Calculated properties

At the RPBE//rev-vdW-DF2 level, the reaction AlCl3* → AlCl2* + Cl* on Al-terminated RuAl(100) precovered with 2.5 Me-amd per nm² (1.61 nm² cell, Me-amd: N,N'-dimethylacetamidinate) (remark: the barrier may be too high, as the path starts above the reactants' lowest state; the saddle has no imaginary mode on a rigid slab) shows an energy of the activated complex relative to the reactant in the gas phase of 0.12 eV. At the rev-vdW-DF2 level, O loss from adsorbed HCHO to give CH₂* and O* on Rh(111) after preadsorption of 1.9 C5H5 per nm² (1.57 nm² surface supercell) (remark: this method missed its lab check on clean surfaces' barriers; any barrier to entering the layer is left out) shows an energy of the activated complex relative to the reactant in the gas phase of -0.03 eV. According to RPBE//rev-vdW-DF2, the reaction MoH2(EtCp)2* → MoH2(cyclo[C(CH2CH2)CHCHCHCH])(EtCp)* + H* on Mo(110) precovered with 9.1 CO per nm² (1.75 nm² surface supercell) (remark: the barrier may be far too high, as the path may not begin at the reactant's lowest pose) has an energy of the activated complex relative to the reactant in the gas phase of 4.34 eV and a ΔEa,app (covered − clean), with gas-phase reference states of 5.50 eV. At the r2SCAN+rVV10//rev-vdW-DF2 level, the reaction Al(N(CH3)2)2(EtCp)* → Al(N(CH3)2)(EtCp)* + N(CH3)2* on Al-terminated NiAl(100) (remark: the same calculation in rev-vdW-DF2 missed its lab check) shows an energy of the activated complex relative to the reactant in the gas phase of -3.61 eV. According to r2SCAN+rVV10//rev-vdW-DF2, the fragmentation of adsorbed Ti(CH₃)Cl₃ into adsorbed Ti(CH₃)Cl₂ and one chlorine adatom on the Si-terminated (111) face of C54 TiSi₂ precovered with hydrogen at an areal density of 17.6 atoms/nm² (1.36 nm² surface supercell) (remark: the same calculation in rev-vdW-DF2 missed its lab check on clean surfaces' barriers; the layer has a lower arrangement that the search missed; the barrier may be far too high, as the path may not begin at the reactant's lowest pose; the saddle has no imaginary mode on a rigid slab; the surface itself rearranges; the search may have missed a lower arrangement of the layer; may include a further rebuilding of the surface) has an energy of the activated complex relative to the reactant in the gas phase of 0.36 eV and a ΔEa,app (covered − clean), with gas-phase reference states of 0.64 eV. At the rev-vdW-DF2 level, the reaction Ni(EtCp)2* → Ni(cyclo[C(CHCH3)CHCHCHCH])(EtCp)* + H* on Ni/Si-terminated NiSi(111) precovered with 3.9 CH3 per nm² (1.54 nm² surface supercell) (remark: this method missed its lab check on clean surfaces' barriers; any barrier to entering the layer is left out) shows an energy of the activated complex relative to the reactant in the gas phase of -0.61 eV. According to RPBE//rev-vdW-DF2, Si₃H₈* → SiH₃SiH₂* + SiH₃* on silicon-terminated tetragonal WSi₂(112) with 14.5 preadsorbed F/nm² (1.24 nm² surface supercell) (remark: the layer has a lower arrangement that the search missed; the surface itself rearranges; counts from the reactant's rearranged layer; may include a further rebuilding of the surface; a lower path may have been missed; only an estimate, as no saddle converged) has an energy of the activated complex relative to the reactant in the gas phase of 3.97 eV. According to r2SCAN+rVV10//rev-vdW-DF2, the reaction Al(C2H5)2(Cp)* → Al(C2H5)2* + (Cp)* on Al/Cu-terminated η2-CuAl(001) (axes b < c < a) (remark: the same calculation in rev-vdW-DF2 missed its lab check) has an energy of the activated complex relative to the reactant in the gas phase of -1.47 eV. At the r2SCAN+rVV10//rev-vdW-DF2 level, the reaction RhCl(CO)2* → RhCl(CO)* + CO* on Si-terminated MnP-type RhSi(011) (axes b < a < c) precovered with 12.6 H per nm² (1.58 nm² surface supercell) (remark: the same calculation in rev-vdW-DF2 missed its lab check on clean surfaces' barriers; the barrier may be too high, as the path starts above the reactants' lowest state; the saddle has no imaginary mode on a rigid slab; the layer rearranges into a higher form than its reference, and a lower one may exist) shows an energy of the activated complex relative to the reactant in the gas phase of -1.09 eV and a ΔEa,app (covered − clean), with gas-phase reference states of 2.19 eV. According to r2SCAN+rVV10//rev-vdW-DF2, scission of surface-bound Ir(CH₂CHCH₂)₃ into surface-bound Ir(CH₂CHCH₂)₂ and CH₂CHCH₂ on Ir(111) predosed with O to 5.0 atoms/nm² (1.61 nm² surface supercell) (remark: the same calculation in rev-vdW-DF2 missed its lab check on clean surfaces' barriers; any barrier to entering the layer is left out; DFT didn't follow the whole path) has an energy of the activated complex relative to the reactant in the gas phase of -1.61 eV. According to optB88-vdW//rev-vdW-DF2, Si₃H₈* dissociation to SiH₃SiHSiH₃* + H* on the (110) face of Si-terminated Mo₃Si carrying 3.7 PF₃ per nm² (1.35 nm² surface supercell) (remark: the same calculation in rev-vdW-DF2 missed its lab check on clean surfaces' barriers; the barrier may be too high, as the path starts above the reactants' lowest state; the layer rearranges into a higher form than its reference, and a lower one may exist) has an energy of the activated complex relative to the reactant in the gas phase of -0.38 eV and a ΔEa,app (covered − clean), with gas-phase reference states of 1.08 eV. According to r2SCAN+rVV10//rev-vdW-DF2, the reaction SiI3OCH(CH3)2* → SiI2OCH(CH3)2* + I* on Si/Ti-terminated Ti5Si3(0001) (remark: the same calculation in rev-vdW-DF2 missed its lab check; run without spin, with rev-vdW-DF2's change with spin added; the program warned about an electronic state; it probably has a faster way to split) has an energy of the activated complex relative to the reactant in the gas phase of -3.20 eV. At the rev-vdW-DF2 level, the reaction Cu(P(CH3)3)(Cp)* → Cu(P(CH3)3)* + (Cp)* on Al-terminated θ-CuAl2(001) precovered with 6.6 CH3 per nm² (1.83 nm² surface supercell) (remark: this method missed its lab check on clean surfaces' barriers; the saddle has no imaginary mode on a rigid slab; the surface itself rearranges; the layer rearranges into a higher form than its reference, and a lower one may exist) shows an energy of the activated complex relative to the reactant in the gas phase of -0.11 eV. According to optB88-vdW//rev-vdW-DF2, HCHO* → CH₂* + O* on Ru(0001) precovered with 5.9 CH₃/nm² (1.02 nm² surface supercell) (remark: the same calculation in rev-vdW-DF2 missed its lab check on clean surfaces' barriers; any barrier to entering the layer is left out) has an energy of the activated complex relative to the reactant in the gas phase of -0.50 eV. According to RPBE//rev-vdW-DF2, the reaction Ti(N(CH3)2)2Cl2* → Ti(N(CH3)2)Cl2* + N(CH3)2* on Al-terminated Al3Ti(110) precovered with 7.1 CH3 per nm² (1.4 nm² surface supercell) (remark: the layer has a lower arrangement that the search missed; the layer rearranges into a higher form than its reference, and a lower one may exist; the search may have missed a lower arrangement of the layer; the layer is metastable; only an estimate, as no saddle converged) has an energy of the activated complex relative to the reactant in the gas phase of 5.60 eV. According to r2SCAN+rVV10//rev-vdW-DF2, the reaction SiH3N(CH3)2* → N(CH3)2* + SiH3* on Si-terminated IrSi(011) (axes b < a < c) precovered with 2.5 CH2CHCH2 per nm² (1.57 nm² surface supercell) (remark: the same calculation in rev-vdW-DF2 missed its lab check on clean surfaces' barriers; the layer rearranges into a higher form than its reference, and a lower one may exist; the path may rise further; any barrier to entering the layer is left out; only an estimate, as no saddle converged) has an energy of the activated complex relative to the reactant in the gas phase of -0.13 eV. According to optB88-vdW//rev-vdW-DF2, Si₃H₈* dissociation to SiH₃SiHSiH₃* + H* on the (101̄2) face of Si-terminated TaSi₂ carrying 3.9 N(CH₃)₂ per nm² (1.53 nm² surface supercell) (remark: the same calculation in rev-vdW-DF2 missed its lab check on clean surfaces' barriers; the saddle has no imaginary mode on a rigid slab; the layer rearranges into a higher form than its reference, and a lower one may exist; the saddle is mainly another motion than the bond's breaking) has an energy of the activated complex relative to the reactant in the gas phase of 0.57 eV. At the rev-vdW-DF2 level, the decomposition of adsorbed MoBr₄ to adsorbed MoBr₃ and adsorbed Br on silicon-terminated tetragonal MoSi₂(112) with 16.9 extra silicon atoms preadsorbed per square nanometer (1.24 nm² surface supercell) (remark: this method missed its lab check on clean surfaces' barriers; the layer has a lower arrangement that the search missed; the saddle has no imaginary mode on a rigid slab; the surface itself rearranges; counts from the reactant's rearranged layer) shows an energy of the activated complex relative to the reactant in the gas phase of -2.91 eV. According to RPBE//rev-vdW-DF2, NbBr₅* dissociation to NbBr₄* + Br* on the (101̄2) face of Si-terminated NbSi₂ carrying 6.5 CH₃ per nm² (1.53 nm² surface supercell) (remark: the barrier may be far too high, as the path may not begin at the reactant's lowest pose; the surface itself rearranges; the layer rearranges into a higher form than its reference, and a lower one may exist; may include a further rebuilding of the surface; any barrier to entering the layer is left out; only an estimate, as no saddle converged) has an energy of the activated complex relative to the reactant in the gas phase of 3.02 eV. At the optB88-vdW//rev-vdW-DF2 level, the reaction Co(EtCp)2* → Co(EtCp)* + (EtCp)* on Si-terminated CoSi2(111) precovered with 8.1 H per nm² (1.49 nm² surface supercell) (remark: the same calculation in rev-vdW-DF2 missed its lab check on clean surfaces' barriers; the layer has a lower arrangement that the search missed; any barrier to entering the layer is left out; the saddle is mainly another motion than the bond's breaking) shows an energy of the activated complex relative to the reactant in the gas phase of -0.15 eV.